ordered Cs1.5Li1.5Sb (R-3m)
functional: DFT (LDA)
enthalpy of formation: -0.54 eV atom⁻¹

HfSe2Br2 (P-1)
functional: DFT (r2SCAN)
remark: doubtful: it includes the strain energy of another functional's geometry
enthalpy of formation: -1.32 eV atom⁻¹

GaMg2Ge (R3m)
functional: PET-OMat-S (machine-learned potential)
enthalpy of formation: 0.02 eV atom⁻¹

FeAgO4 (I-4)
functional: DFT (PBEsol)
remark: doubtful
enthalpy of formation: -0.57 eV atom⁻¹

Li4GaBr5 (I4/m)
functional: rev-vdW-DF2
remark: doubtful: it includes the strain energy of another functional's geometry
enthalpy of formation: -1.53 eV atom⁻¹

MgPb3S4 (P3m1)
functional: PET-OMat-S (machine-learned potential)
enthalpy of formation: -0.62 eV atom⁻¹

Ni2Cu2Ge (P-3m1)
functional: DFT (LDA)
remark: doubtful: it includes the strain energy of another functional's geometry
enthalpy of formation: 0.00 eV atom⁻¹

Pb2Ge3 (R-3m)
functional: DFT (r2SCAN)
enthalpy of formation: 0.20 eV atom⁻¹

Cd3S2Se (C2/c)
functional: PET-OMat-S (machine-learned potential)
enthalpy of formation: -0.50 eV atom⁻¹

RbAlBrCl5 (P1)
functional: vdW-DF3-opt1
enthalpy of formation: -1.54 eV atom⁻¹

NbSnS2Se2 (P-6m2)
functional: DFT (LDA)
enthalpy of formation: -0.65 eV atom⁻¹

HfPb2GeO8 (Immm)
functional: DFT (LDA)
remark: doubtful: it includes the strain energy of another functional's geometry
enthalpy of formation: -1.97 eV atom⁻¹

ordered MgSi0.5Ge0.5Sb2 (I-4)
functional: DFT (r2SCAN)
enthalpy of formation: -0.13 eV atom⁻¹

HfSnSe2Te2 (Pm)
functional: optB88-vdW
enthalpy of formation: -0.69 eV atom⁻¹

Ti3NbSi2 (Cmmm)
functional: AM05
remark: doubtful: it includes the strain energy of another functional's geometry
enthalpy of formation: -0.63 eV atom⁻¹

Ti3Zn2Ga (Cmmm)
functional: r2SCAN+D3(BJ)
enthalpy of formation: -0.36 eV atom⁻¹